DFT results

1. monoclinic PdV5(100) slab (space group C2/m, monoclinic), 13.3 Å film: HSE (remark: doubtful: it includes the strain energy of another functional's geometry) surface formation energy 2.98 J/m^2
2. YFBr2, Te_Br in a sheet, 1 in 18: GGA-PBEsol ionisation energy 6.42 eV
3. Pb8Mg2Te5SSe4 (space group Amm2): GGA-PBEsol (remark: doubtful: the gap is so narrow that the bands may be inverted) CBM effective mass 0.28 mₑ
4. B2 AlIr (space group Pm-3m, cubic), Mn_Ir, 1 in 16: revTPSS DOS within ~0.4 eV of E_F 0.155 states/eV per atom
5. rhombohedral ordered Ba0.5Ca0.5F (space group R-3m, rhombohedral): GGA-PBEsol bulk modulus K 41 GPa
6. orthorhombic Al2AuMg8 (space group Immm, orthorhombic): GGA-PBEsol formation enthalpy -0.11 eV atom⁻¹
7. TaPtAl (space group F-43m): r²SCAN bulk modulus K 190 GPa
8. tetragonal NbNa2F6 (space group P42/mnm, tetragonal), Sn_Nb, 1 in 4: GGA-PBEsol ΔE_sub 1.80 eV
9. AgNiTe2 (space group R-3m), neutral Te vacancy, 28-atom cell: r²SCAN average outward displacement of the defect's nearest neighbors 0.062 Å, max. displacement of host atoms 0.677 Å
10. rhombohedral As2Te3: r2SCAN+rVV10 calculated widest band gap in the vicinity of the Fermi level 0.283 eV, calculated energy of the lowest unoccupied state relative to the highest occupied state 0.283 eV [expt.: As2Te3 (amorphous): optical gap 0.82 eV (298 K, Tauc gap)]
11. tetragonal ordered BaAg2Sb0.5As1.5 (space group P-4m2, tetragonal), V_As× (4-fold site), 30-atom cell: HSE (remark: doubtful: the average over energy may be far from the value at the Fermi level itself, and can even change the other way) DOS within ~0.4 eV of E_F 0.229 states/eV per atom
12. orthorhombic ZnBeS2(110) slab (space group Pmn21, orthorhombic), 9.7 Å film: HSE avg. NN distance r_NN 2.099 Å, vertical distance between the film's topmost and bottommost nuclei 8.771 Å, minimum distance between any two atoms 1.898 Å
13. hexagonal Ru6ScP4 (space group P-6m2, hexagonal), V_P× (9-fold site), 33-atom cell, from the pure elements: HSE (remark: doubtful: it includes the strain energy of another functional's geometry) formation energy 6.11 eV
14. HfSc2Pt2Ag3 (space group Amm2): r2SCAN-L DOS within ~0.4 eV of E_F 0.581 states/eV per atom, enthalpy of mixing ΔH_mix from the P-62m end members Sc3Pt2Ag3 and Hf3Pt2Ag3 -4.461 meV/atom
15. double perovskite OsFeCa2O6: r²SCAN largest local magnetic moment (spin contribution) 4.040 μB
16. orthorhombic BiSF (space group Pnma, orthorhombic), H_i×, 24-atom cell, from the pure elements: DFT-LDA (remark: doubtful: it includes the strain energy of another functional's geometry) formation energy 0.97 eV